Simulation summary

We ran r²SCAN+rVV10 on SrPb2CdCl8 (P2/m, #10) and found that its hole mass (at 15° from [101]) is 0.56 m_e, its hole mass (at 16° from [10−1]) is 2.0 m_e and its hole mass (along b) is 3.7 m_e. When Na3Ni2SnO6 (P-1, #2) is calculated with r²SCAN+U, the nearest neighbours (Ni–O) is 1.95 Å, the nearest neighbours (Sn–O) is 2.04 Å and the nearest neighbours (Na–O) is 2.29 Å.